We ran r²SCAN+rVV10 on Ga(acac)3 on a hydroxylated α-Al₂O₃(0001) slab with 15.3 nm⁻² bridging OH (coverage 0.73 per nm², intact) and found that its deformation energy of the surface is 0.10 eV, its deformation energy of the adsorbate is 0.42 eV, its interaction energy of the deformed adsorbate and surface is -1.56 eV and its nonlocal dispersion term of the adsorption energy is -0.88 eV.

When adsorbed WF₆ on alpha-quartz SiO₂(0001), 9.7 geminal SiOH/nm² (coverage 0.70 per nm², intact) is calculated with r²SCAN+rVV10, the deformation energy of the surface is 0.00 eV, the deformation energy of the adsorbate is 0.00 eV, the interaction energy of the deformed adsorbate and surface is -0.34 eV and the nonlocal dispersion term of the adsorption energy is -0.21 eV.

We ran r²SCAN+rVV10 on Si(OEt)4 adsorbed on hydroxylated monoclinic HfO2(-111), with 2.3 terminal OH and 2.3 bridging OH per nm² (coverage 0.76 per nm², intact) and found that its deformation energy of the surface is 1.96 eV, its deformation energy of the adsorbate is 4.31 eV, its interaction energy of the deformed adsorbate and surface is -8.90 eV and its nonlocal dispersion term of the adsorption energy is -0.98 eV.

We ran r²SCAN+rVV10 on H2O adsorbed on Si(100)-(2×1), with one Cl on each dimer atom (coverage 0.85 per nm², intact) and found that its deformation energy of the surface is 0.09 eV, its deformation energy of the adsorbate is 0.01 eV, its interaction energy of the deformed adsorbate and surface is -0.49 eV, its nonlocal dispersion term of the adsorption energy is -0.16 eV, its zero-point energy change on adsorption is 0.07 eV and its highest harmonic wavenumber of the adsorbate is 3741 cm-1.

When EtOH adsorbed on bare TiN(100) (coverage 0.86 per nm², intact) is calculated with r²SCAN+rVV10, the deformation energy of the surface is 0.06 eV, the deformation energy of the adsorbate is 0.01 eV, the interaction energy of the deformed adsorbate and surface is -0.97 eV and the nonlocal dispersion term of the adsorption energy is -0.28 eV.